Computed values

Crystal	Space group	System	Functional	Remark	Result
bare W(110) facet	-	reaction F* + BF2* → BF3 (ligand's removal by a reducing agent's fragment; following BF3 → BF2* + F*; the grafted B is bonded to two W of the surface), 1.13 nm² surface cell	rev-vdW-DF2//r²SCAN+rVV10	not checked against measurements	ΔE‡ 0.22 eV; reverse reaction barrier relative to the adsorbed product state 0.32 eV
layered hexagonal (held flat) Al0.83Sc0.17N with O on 6.25% of the anion sites and compensating vacancies on 2.08% of the cation sites	-	stress-free, one quasi-random Al39Sc8N45O3 cell	r²SCAN+rVV10	-	average effective coordination number of Al 4.6; average bond distance of Al to its bonded neighbors 1.953 Å; average effective coordination number of Sc 4.9; average bond distance of Sc to its bonded neighbors 2.091 Å; average effective coordination number of N 4.6; average bond distance of N to its bonded neighbors 1.974 Å
OH-terminated α-cristobalite SiO2(101) bearing 4.9 single Si–OH groups per square nanometer	-	Hf atom (in C8H23HfN4; bonded to 4 N, and to 2 O of the surface) of the adsorbed product of the step O-Hf(NEtMe)3* + Me2NNH2 → O-Hf(NEtMe)2(NHNMe2)* + HNEtMe (earlier: Hf(NEtMe)4 binds at O-H and loses NEtMe as HNEtMe), adsorbed at a surface density of 0.61 × 10¹⁴ per cm²	r²SCAN ΔSCF on r²SCAN+rVV10 geometries	its lab check passed, but had no case like this; its calibration, in a metal, may not carry over; the product may have lower forms; less sure for a transition metal in a compound	Hf 4f7/2 XPS peak position on a binding-energy scale zeroed at the adsorbate-free surface's vacuum level and calibrated with one measured line 20.79 eV
gas-phase reaction In(OEt)3 → InH(OEt)2 + MeCHO	-	-	PBE0-D3(BJ)	-	imaginary frequency of the transition state (absolute value) 698 cm-1; r‡(C···H), breaking 1.641 Å; r‡(In···O), breaking 2.213 Å; length of the incipient In-H bond at the first-order saddle point 1.857 Å
bare Ru(0001)	-	reaction MeSH → CH3S* + H* (by C-H scission; MeSH = methanethiol), 1.01 nm² cell, gas at 10 Pa	transition-state theory on r²SCAN+rVV10	this method missed its lab check on sticking probabilities; assumes that the H is carried off; with estimated vibrations	log10 of the net rate per site in s⁻¹ at 150 °C, ignoring competing reactions 4.6; log10 of the net rate per site in s⁻¹ at 250 °C, ignoring competing reactions 4.5; log10 of the net rate per site in s⁻¹ at 350 °C, ignoring competing reactions 4.5; log10 of the net rate per site in s⁻¹ at 450 °C, ignoring competing reactions 4.5
SiO2 on (11-20) 4H-SiC	-	Si atom (bonded to 4 O at 1.61 to 1.64 Å; 2.8 Å from the defect's centre; 5.1 Å into the amorphous SiO2 from the interface) at an O vacancy (charge +2; 4.0 Å into the amorphous SiO2 from the interface) in a stack	PBEsol ΔSCF on HSE06 geometries	atoms' shifts narrowly missed their lab check; one small model of the interface; the frozen core made Si's shifts 12% too large in test molecules	Si 2p BE shift vs. the same atom without the defect 1.18 eV; contribution of initial-state effects to the silicon 2p XPS shift compared with the same atom without the defect 1.23 eV; core-hole screening contribution to the Si 2p shift with respect to the same atom in the absence of the defect -0.05 eV
gas-phase ligand-exchange reaction SiH(CH3)3 + SiH2Cl2 → SiCl(CH3)3 + SiH3Cl	-	-	transition-state theory with Eckart tunneling on ωB97M-V//ωB97X-D3(BJ)	not checked against measurements	common logarithm of the limiting high-pressure reaction probability per collision at 100 °C -25.3; common logarithm of the limiting high-pressure reaction probability per collision at 200 °C -21.0; common logarithm of the limiting high-pressure reaction probability per collision at 300 °C -18.2; common logarithm of the limiting high-pressure reaction probability per collision at 400 °C -16.2
pseudomorphic Os film on Ta(100)	-	-	r²SCAN+rVV10	this method missed its lab check on wetting	formation energy per atom of monolayer 1 relative to the unstrained bulk metal (negative = wetting) -0.33 eV; differential formation energy per atom of monolayer 2 (reference: unstrained bulk metal) 1.10 eV; differential formation energy per atom of monolayer 3 (reference: unstrained bulk metal) 0.95 eV; change in surface free energy from the first ML at 0 K, with the metal chemical potential set to the bulk metal -0.49 J m⁻²; per-atom atomization energy of the first adsorbed monolayer, to free atoms and the bare substrate 8.89 eV; energy of the substrate-capped first monolayer relative to the uncapped overlayer, per film atom -0.03 eV
amorphous oxide of In and Zn in the atomic ratio 1:5	-	In atom (neighbours O at 2.08, 2.09, 2.13, 2.14 and 2.18 Å; nearest metal Zn at 2.85 Å; 5.18 Å from the defect) at an O vacancy holding one H (charge 0; as H on metal; the missing O was bonded to 2 In and 1 Zn; nearest metals In at 2.3 Å, Zn at 2.5 Å, Zn at 2.6 Å, In at 2.7 Å and In at 2.8 Å)	r²SCAN	a learned potential made the glass; the structure isn't a minimum in HSE06; this form is never the stable one in HSE06	local s spin magnetization inside the PAW sphere 0.003 electrons; α minus β p-electron population in the atom's PAW sphere 0.003 electrons; nd↑ − nd↓ in the atom's PAW sphere 0.001 electrons
β-Si3N4(0001) with NH2 and NH coverages of 6.0 and 6.0 nm⁻²	-	band of the symmetric N-H stretch of weakly hydrogen-bonded NH2 bonded to Si (2 modes per cell) at the reacting site before the step N-H* + SiH3(NiPr2) → N-SiH3* + HNiPr2, cell area 1.5 nm²	GGA-PBEsol	not checked against measurements	infrared intensity per cell for polarization perpendicular to the surface 4.2 km/mol
Ge–S bond oxidation in GeH2(OH)-SGeH3 (GeS2 cluster model) by aqueous Br2	-	multistep oxidation in 1 M etchant with 3 extra explicit solvent waters	ωB97M-V/C-PCM//B3LYP-D4	this method missed its lab check; the vibrations don't confirm a saddle; B3LYP-D4 and ωB97M-V disagree, so the saddle may be misplaced	ΔG‡(25 °C, largest rise from reactants or any earlier minimum) 41.1 kJ/mol; lg(k/s⁻¹) per bond from Eyring theory at 25 °C and c(etchant) = 1 mol/L 5.6
aluminium nitride (AlN)	-	migration of the Ga_Al–V_Al pair, path: the lowest for long-range travel within one plane, charge -3	HSE	not checked against measurements	migration barrier 2.21 eV
vacancy of Te beside a vacancy of Te across the layer in free-standing monolayer 2H-MoTe2	-	-	rev-vdW-DF2	such values missed their lab check	acceptor level (0/1-) above Ev 1.06 eV; acceptor level (0/1-) below Ec 0.05 eV; position of the 0/-1 defect transition level relative to E_vac -4.02 eV; double acceptor level (1-/2-) above Ev 1.52 eV; double acceptor level (1-/2-) below Ec -0.41 eV; position of the -1/-2 defect transition level relative to E_vac -3.56 eV
amorphous In-Ga oxide (In:Ga = 1:1)	-	O atom (bonded to 2 In and 1 Ga; 3.88 Å from the defect) at interstitial H (charge -1; as a hydroxyl; nearest metals Ga at 2.3 Å, In at 2.5 Å, In at 2.8 Å, In at 3.1 Å and In at 3.4 Å)	r²SCAN	not checked against measurements; a learned potential made the glass; metals trap two of the electrons, and in HSE06 such forms are almost never as stable as charge +1; includes a lasting rearrangement of the glass; without the cell's charged background, about 0.2 eV higher per unit of positive charge; with the core hole its sign may differ	initial-state ΔBE(O 1s) vs. the O mean in the defect-free film -0.42 eV; O 1s binding energy shift without final-state effects, relative to the same atom in the absence of the defect -0.04 eV
W/1H-TaS2 free-standing monolayer with one S2 double vacancy, both S atoms of a column removed (one W atom)	-	-	RPBE on rev-vdW-DF2 geometries	not checked against measurements	Eb for penetration through the sheet, from the landing site 2.51 eV
V2B3	Cmcm, orthorhombic	relaxed using the r2SCAN functional, c the shortest axis and b the longest	LAK + Boltzmann transport with a constant relaxation time	the same calculation in r2SCAN missed its lab check on Hall coefficients for a constant mean free path; the mean Hall coefficient's sign depends on the scattering that is assumed	ordinary Hall coefficient for B ∥ a and ωcτ ≪ 1 at 295 K (RH < 0 for electrons) -0.626 ×10⁻¹⁰ m³/C; low-field ordinary Hall constant at 295 K for a field applied along the b direction (positive if hole-like) 0.055 ×10⁻¹⁰ m³/C; ordinary part of the weak-field Hall coefficient at 295 K for H//c (RH < 0 if electron-like) -0.897 ×10⁻¹⁰ m³/C; orientation-averaged normal Hall coefficient at 295 K (low field, negative for n-type conduction) -0.489 ×10⁻¹⁰ m³/C
gaseous MePO3H2	-	name: methylphosphonic acid	ωB97X-D3(BJ)	-	total Hirshfeld charge of the CH3 moiety 0.05 e; Hirshfeld atomic charge of P 0.48 e; net Hirshfeld charge on each OH fragment -0.05 e; Hirshfeld partial atomic charge on the oxygen without a bonded hydrogen neighbour -0.44 e
L21 Ni2ZrAl	-	-	r²SCAN + spin-orbit coupling	not checked against measurements; the lattice has imaginary phonons at 295 K in one or more functionals	ρ₀λ product (constant mean free path approximation) 9.66 ×10⁻¹⁶ Ω m²
parallel bilayer of PtSe2 on GaSe in AbbA AbC stacking	-	stacking sequence read from the bottom up, capital letters denote anions, lattice-matched by strain	rev-vdW-DF2	not checked against measurements; sensitive to the choice of valence shells	stacking energy relative to AbbA BcA 83.01 meV per unit cell; perpendicular distance between facing atomic planes of neighbouring layers 3.789 Å
monoclinic hafnium(IV) oxide	-	B_i, spin magnetic moments of 1 and 0 μB in charge states +2 and +1, respectively, metastable in charge state +1	HISS	one charge is never the lowest (negative U); such values missed their lab check	vertical photoluminescence energy for electron capture at charge +2 0.68 eV; vertical excitation energy from the defect level to the CBM, initial charge state +1 3.89 eV
(111) surface of silicon with one H atop every top-layer Si atom	-	etch step (*Si)3SiH + H2(g) → (*Si)2SiH2 + *SiH (H2 breaking the Si-Si back bond), 1.15 nm² surface cell	transition-state theory on RPBE//r²SCAN+rVV10	r2SCAN+rVV10 missed its lab check on barriers	log10 of the rate in s⁻¹ at which a free site reacts over the barrier with the gas at 1 Torr, 25 °C -44.6; log10 of the rate in s⁻¹ at which a free site reacts over the barrier with the gas at 1 Torr, 250 °C -23.6; log10 of the rate in s⁻¹ at which a free site reacts over the barrier with the gas at 1 Torr, 600 °C -12.5
F interstitial in low-density amorphous InGaZnO4 (4.75 g/cm³)	-	charge -1, as a fluoride ion, with F bonded to Zn at 2.19 Å, In at 2.22 Å, Zn at 2.37 Å	r²SCAN	a learned potential made the glass	highest harmonic LVM wavenumber of the defect in a rigid host 323 cm-1; net Bader charge of that fluorine atom -0.82 e
SiHBr3 adsorbate on the Si termination of TiSi(210) (axis convention b < c < a)	-	-	RPBE//rev-vdW-DF2	the same calculation in rev-vdW-DF2 missed its lab check on binding energies; some starts fell apart, so it may be short-lived	free energy of adsorption with harmonic vibrational contributions at 200 °C and 10 Pa 0.82 eV; free energy of adsorption with harmonic vibrational contributions at 300 °C and 10 Pa 1.08 eV; free energy of adsorption with harmonic vibrational contributions at 400 °C and 10 Pa 1.34 eV
gas-phase reaction Al(CH3CH(CH2)CH3)F2 → AlF2 + CH3CH(CH2)CH3	-	-	a collision-limit estimate on PBE0-D3(BJ) with Lindemann falloff	not checked against measurements	log10 of an upper bound on the rate constant in s⁻¹ at 300 °C, in 100 Pa of N2 -9.9
tantalum(IV) carbide (TaC)	Fm-3m, cubic	Co impurity, chemical-potential range limited by precipitation of the pure elements or by vacancies forming spontaneously, without other compounds as competing phases	RPBE on r²SCAN geometries	the same calculation in r2SCAN missed its lab check	equilibrium activation energy Q for diffusion via Ta vacancies in the Ta-rich limit, measured from its lowest-energy site 6.44 eV; activation energy for C-vacancy-mediated diffusion at equilibrium under Ta-rich conditions, referenced to the most stable site 2.43 eV; activation energy for Ta-vacancy-mediated diffusion at equilibrium under C-rich conditions, referenced to the most stable site 6.02 eV; equilibrium activation energy Q for diffusion via C vacancies in the C-rich limit, measured from its lowest-energy site 3.68 eV
Cu	Fm-3m	Ar trapped at a vacancy, Ar next to 12 Cu, including the vacancy's formation, Ar taken from Ar gas	PBEsol on rescaled r²SCAN geometries	not checked against measurements	solution energy without ZPE correction 5.88 eV; zero-point-corrected dissolution energy (zero-point term from r²SCAN) 5.91 eV
Si0.5Ge0.5(100)-(2×1), with one H on each dimer atom	-	etch step (*Si)2SiF2 + HF(g) + H2O(g) → (*Si)SiF3 + *SiH + H2O(g) (HF breaking the Si-Si back bond, with H2O as the proton's relay; once the site has reacted with 1 HF), at the Si that starts bonded to F at 1.60, F at 1.61, Si at 2.34 and Si at 2.35 Å, whose 2.35 Å bond breaks, 1.22 nm² cell	r²SCAN+rVV10	its k-points omit Γ, so the gap may be too wide; one random arrangement of the alloy	highest occupied level of the slab relative to the vacuum level before reaction -5.23 eV; vacuum-referenced lowest unoccupied eigenvalue of the slab prior to the step -3.52 eV; position of the slab's highest occupied electronic level after the step and loss of any gaseous product (vacuum level set to zero) -5.35 eV
vapor-phase conversion of TiI4 to Ti((CH3)3CNH)I3 by protonolysis with (CH3)3CNH2 (byproduct HI)	-	-	ωB97X-D3(BJ)	-	length of the reacting Ti–I bond in the first reactant 2.49 Å; BO_Mayer(Ti–I) of the reacting bond in reactant 1 1.33; Hirshfeld charge of Ti in the first reactant 0.17 e; second reactant's reacting H–N bond length 1.02 Å; second-reactant Mayer bond order for the H–N bond that undergoes reaction 0.99
rhombohedral diantimony tritelluride	R-3m, rhombohedral	Ti_Sb, μi = μi(pure element) for every species	r²SCAN+rVV10 with HSE06 band edges	an unsure finite-size correction; not checked against measurements	midgap formation energy -1.51 eV; equilibrium charge state for a mid-gap Fermi level 1 e
interstitial hydrogen near the interface between amorphous Al2O3 and the underlying amorphous InGaZnO4	-	1.7 Å deep in the amorphous InGaZnO4 measured from interface #1, number of bonds: 1 to O for charge +1 e, 2 to In for charge -1 e	HSE	one site in one model; shallow levels aren't counted	stable defect charge from VBM to CBM of amorphous InGaZnO4 1 e
solid Hf(C5Me5)(C9H13N2)(Me)2 (C9H13N2 has SMILES CC(C)(C)N=Cc1ccc[n-]1)	-	molecular solid, space group: P21/c, formula units per primitive cell: 4	r²SCAN-D4//rev-vdW-DF2	the same calculation in rev-vdW-DF2 missed its lab check on differences between like compounds	E_sub (no ZPE or thermal corrections) 119.1 kJ/mol; subl. enthalpy (298 K, ΔE_static − 2RT approximation) 114.2 kJ/mol; D4 term of the sublimation energy excluding zero-point and thermal effects 81.3 kJ/mol
gas-phase metathesis of NbI5 with SiH3N(CH3)2 to form Nb(N(CH3)2)I4 and SiH3I	-	-	transition-state theory with Eckart tunneling on ωB97M-V//ωB97X-D3(BJ)	not checked against measurements	log10 of the bimolecular rate constant in cm³/(molecule·s) at 100 °C (high-pressure limit) -23.4; log10 of the bimolecular rate constant in cm³/(molecule·s) at 200 °C (high-pressure limit) -22.0; log10 of the bimolecular rate constant in cm³/(molecule·s) at 300 °C (high-pressure limit) -21.0; log10 of the bimolecular rate constant in cm³/(molecule·s) at 400 °C (high-pressure limit) -20.3